Q: What does LDA give for SrZrSO6 (P312, trigonal)?
A: The electron effective mass m* is 0.60 m_0.

Task: estimate the PBEsol result for Ga2Al8P4Sb5As (C2) (-1% biaxial strain in the (001) plane).
Answer: electron effective mass m* 0.19 m_0

Task: estimate the PBEsol result for K2Ti4O9 (C2/m, monoclinic) ([010] axis strained by +2.4%, remaining dimensions unchanged) (remark: doubtful).
Answer: electron effective mass m* 2.76 m_0

Task: estimate the WC result for Pb2ScBiO6 (Fm-3m, cubic).
Answer: electron effective mass m* 0.39 m_0

Q: What does GLLB-SC give for C10H6Tl2F4N4 (C2/m, monoclinic)?
A: The electron effective mass m* is 2.70 m_0.

Task: estimate the r²SCAN+rVV10 result for 2H-WSe2 (P63/mmc) (+2.25% shear strain between [1-100] and [11-20]) (remark: doubtful).
Answer: electron effective mass m* 0.50 m_0

Task: estimate the r²SCAN+D3(BJ) result for AsOFCl2 (P2_1/c, monoclinic) (at 2 gigapascals).
Answer: electron effective mass m* 0.85 m_0

Q: What does HISS give for LiLa2FeO6 (R-3, rhombohedral) (remark: not the ground state)?
A: The electron effective mass m* is 1.50 m_0.

Task: estimate the rev-vdW-DF2 result for HfZr2S3Se3 (R3, rhombohedral) (uniaxially strained by -1% along [11-20]) (remark: doubtful).
Answer: electron effective mass m* 0.50 m_0

Task: estimate the HSE06+D3(BJ) result for XeC2O4F2 (C2/m) (at 0.5 GPa).
Answer: electron effective mass m* 2.05 m_0

Task: estimate the HSE06 result for Li2BeSnSe4 (I-4, tetragonal) (at 0.5 gigapascals).
Answer: electron effective mass m* 0.34 m_0

Task: estimate the HSE06+D3 result for C8H6Se2 (P2_1/c, monoclinic) (at 4 gigapascals) (remark: doubtful: two programs disagree under rVV10).
Answer: electron effective mass m* 1.48 m_0

Q: What does SCAN+rVV10 give for RaMgBiH (P3m1, trigonal)?
A: The electron effective mass m* is 0.22 m_0.

Q: What does PBEsol give for orthorhombic BaSi2 (Pnma) (+1.5% biaxial strain in the (010) plane, other dimensions held)?
A: The electron effective mass m* is 0.35 m_0.

Q: What does PBEsol give for Na2AgAsSeS3 (Cm) (remark: doubtful)?
A: The electron effective mass m* is 0.50 m_0.

Q: What does PBEsol give for SrSiOSe2 (P2_12_12_1, orthorhombic)?
A: The electron effective mass m* is 0.37 m_0.

Q: What does r²SCAN+D3(BJ) give for HfSnS4 (P-3m1) (on the lattice of HfTiS4)?
A: The electron effective mass m* is 0.56 m_0.

Task: estimate the GLLB-SC result for C4Br4S3 (P-1, triclinic) (at 3 gigapascals).
Answer: electron effective mass m* 1.27 m_0

Q: What does r²SCAN+rVV10 give for La2PbI2 (R-3m, rhombohedral) (ε_biax = +1% in the (001) plane) (remark: doubtful)?
A: The electron effective mass m* is 0.39 m_0.

Q: What does r2SCAN give for NbVO5 (Cc, monoclinic) (uniaxially strained by +3% along [010]) (remark: doubtful)?
A: The electron effective mass m* is 1.88 m_0.

Task: estimate the MVS result for C6N4 (P2_1/c, monoclinic).
Answer: electron effective mass m* 1.43 m_0

Task: estimate the PBEsol result for kyanite (Al2SiO5) (P-1) (+2% biaxial strain in the (001) plane, other dimensions held) (remark: doubtful: a label or description may not fit the structure that was computed).
Answer: electron effective mass m* 0.39 m_0

Task: estimate the PBEsol result for KAg2PCl6 (R3, rhombohedral).
Answer: electron effective mass m* 1.20 m_0

Q: What does r2SCAN give for LaPtSbO6 (P-31c)?
A: The electron effective mass m* is 2.57 m_0.

Task: estimate the PBEsol result for MgCoAl4O8 (F-43m, cubic).
Answer: electron effective mass m* 2.89 m_0

Q: What does r2SCAN give for CO2 (Pbcn, orthorhombic)?
A: The electron effective mass m* is 0.72 m_0.

Task: estimate the r2SCAN result for CsNaBi2Ti4O12 (Amm2) (-1.5% biaxial strain in the (001) plane, other dimensions held).
Answer: electron effective mass m* 0.54 m_0

Task: estimate the HSE06+D3 result for SO2 (Aea2, orthorhombic) (uniaxially strained by -2% along [010]).
Answer: electron effective mass m* 2.73 m_0

Task: estimate the LDA result for defect chalcopyrite CdAl2Te4 (I-4, tetragonal).
Answer: electron effective mass m* 0.29 m_0

Task: estimate the PBEsol result for Ca3SiO5 (I4/mcm, tetragonal) (remark: doubtful).
Answer: electron effective mass m* 1.30 m_0

Q: What does MS0 give for Mg2HgCdSe4 (P3, trigonal)?
A: The electron effective mass m* is 0.12 m_0.

Q: What does rVV10 give for CH3N3O2Se (P-1)?
A: The electron effective mass m* is 2.67 m_0.